Compound & Case & Functional & d$_{TS}$(H–N) of the bond formed in the reaction [Å] & C–H separation at the saddle point for the bond that breaks [Å] & Lower bound on the imaginary frequency along the reaction coordinate at the transition state [cm^-1] \\
\hline
bare TiN(100) slab & reaction InMe3 → C3H8In* + H* (by C-H scission, with the H going to the surface's N; InMe3 = trimethylindium), 1.16 nm² of surface per supercell & r2SCAN+rVV10 & 1.18 & 1.62 & 703 \\